HgNa in Pm-3m, pressure: 4 GPa
functional: PET-OMat-S (machine-learned potential)
enthalpy difference with respect to the Pmma structure: 7.900 meV per atom

HfLaNO2 in Imma, pressure: 2.5 GPa
functional: optB88-vdW
remark: doubtful: it includes the strain energy of another functional's geometry
enthalpy difference with respect to the Pmma structure: -60.55 meV per atom